Calculated properties

Q: What does DFT (PBEsol) give for the (010) facet of Y2S3 (yttrium sesquisulfide) (Pnma) (7.7 Å thick layer)?
A: The electron affinity is 3.88 eV.

Q: What does DFT (PBEsol) give for Ge-site Al (AlGe) (5-fold site) in LaNiGe3 (I4mm) (1 of 15 replaced)?
A: The substitution energy is 0.14 eV.

Task: estimate the r2SCAN meta-GGA result for a neutral interstitial N atom (N_i) in Mo2NiAl9 (P1) (36 atoms per supercell).
Answer: density of states within about 0.4 eV of the Fermi level 0.364 states/eV per atom

Q: What does r2SCAN meta-GGA give for Te-site Se (SeTe) (site 2 of 2) in Y6As2PTe3 (P-1) (1 of 9 replaced)?
A: The lattice constant a is 4.163 Å, the lattice constant b is 8.508 Å, the lattice constant c is 9.478 Å, the mean distance from the doped site to its 6 nearest neighbours is 3.037 Å and the change in volume per atom is -1.027 %.

Task: estimate the r2SCAN+D3(BJ)-ATM result for Ti6N5 (C2/m).
Answer: volume 10.2 Å³/atom

Task: estimate the r2SCAN meta-GGA result for Sc-site Ti (TiSc) (site 3 of 3) in MgSc5Zn4 (P4/mmm) (1 of 20 replaced).
Answer: substitution energy 0.50 eV

As measured, undoped PbO2 (β, P42/mnm) has an optical gap of 1.7 eV.
Task: estimate the HISS result for Pb-site In (InPb) in alpha-plumbic oxide (Pbcn) (1 of 8 replaced).
Answer: theoretical widest gap near the Fermi level 1.000 eV, theoretical gap between filled and empty levels 1.000 eV, net spin moment of the cell 1 μB and largest spin moment on one atom 0.513 μB

Q: What does HSE12s give for Ni5S5O3 (Cm)?
A: The density of states within about 0.4 eV of the Fermi level is 0.374 states/eV per atom.

Task: estimate the DFT (PBEsol) result for a neutral vacancy on the Sn sublattice (VSn) in Au2Cu2Sn (P4/mbm) (30 atoms per supercell, pure elements as reference) (remark: doubtful).
Answer: formation energy 1.35 eV

Q: What does EV93 give for Al-site Ge (GeAl) in Zn7Al (Fm-3m) (1 of 4 replaced)?
A: The density of states within about 0.4 eV of the Fermi level is 0.303 states/eV per atom.

Task: estimate the r2SCAN meta-GGA result for a neutral vacancy on the Cu sublattice (VCu) in HfAuCu4 (F-43m) (24 atoms per supercell).
Answer: density of states within about 0.4 eV of the Fermi level 0.398 states/eV per atom

Q: What does HSE06 hybrid DFT give for LaYO3 (lanthanum yttriate) (Imma)?
A: The theoretical widest gap near the Fermi level is 5.245 eV and the theoretical gap between filled and empty levels is 5.245 eV.

Q: What does r2SCAN meta-GGA give for C-site Ge (GeC) in CdCN2 (cadmium carbodiimide) (R-3m) (1 of 16 replaced)?
A: The lattice constant a is 3.554 Å, the lattice constant c is 14.72 Å, the mean distance from the doped site to its 2 nearest neighbours is 1.673 Å and the change in volume per atom is 1.539 %.

Task: estimate the r2SCAN meta-GGA result for Gd-site La (La_Gd) in GdV2O4 (I41/amd) (1 of 4 replaced) (remark: not the ground state).
Answer: density of states within about 0.4 eV of the Fermi level 0.291 states/eV per atom, spin polarisation near the Fermi level 99.40 %, net spin moment of the cell 41 μB and largest spin moment on one atom 6.774 μB

Q: What does MACE-MPA-0+D3(BJ) (machine-learned potential) give for the (010) facet of Na2ZrSe3 (C2/m) (17.9 Å thick layer)?
A: The surface energy is 0.89 J/m2.

Task: estimate the rev-vdW-DF2 result for Al-site Ga (GaAl) in Hf5Al2N3 (R-3m) (1 of 8 replaced).
Answer: density of states within about 0.4 eV of the Fermi level 0.320 states/eV per atom

Task: estimate the r2SCAN meta-GGA result for In substituting for Sn (site 1 of 3) in Bi2Sn3As6 (Cm) (1 in 9).
Answer: density of states within about 0.4 eV of the Fermi level 0.230 states/eV per atom

Q: What does r2SCAN meta-GGA give for a (100) thin film of ScFeSi (roughly 10 angstroms thick, using the ordered phase's crystallographic axes, outermost iron atoms replaced by nickel)?
A: The density of states within about 0.2 eV of the Fermi level is 0.340 states/eV per atom, the spin polarisation near the Fermi level is -25.05 % and the largest spin moment on one atom is 1.229 μB.

Task: estimate the HISS+SOC result for the (010) facet of Sr2ZnPBi (P21/m) (8.9 Å thick layer).
Answer: electron affinity 2.99 eV

Task: estimate the r2SCAN meta-GGA result for a neutral vacancy on the I sublattice (VI) in K2TeI4 (I4/mmm) (28 atoms per supercell).
Answer: largest shift of a host atom 0.277 Å

Task: estimate the PET-OMAD-S (machine-learned potential) result for Al-site Zn (ZnAl) (site 3 of 3) in InAl3PAs3 (Pmm2) (1 of 12 replaced).
Answer: substitution energy 0.92 eV

Q: What does vdW-DF-C09 give for the (110) facet of AgBSe2 (I-42d) (10.0 Å thick layer)?
A: The electron affinity is 3.68 eV.

Task: estimate the HSE06 hybrid DFT result for the (001) facet of Pd5Ag2 (C2/c) (10.7 Å thick layer).
Answer: work function 4.69 eV

Q: What does MS-B86bl give for Cd substituting for Mn in CuMnTe2 (P-4m2) (25% Cd)?
A: The density of states within about 0.4 eV of the Fermi level is 0.549 states/eV per atom, the spin polarisation near the Fermi level is 34.01 % and the largest spin moment on one atom is 4.202 μB.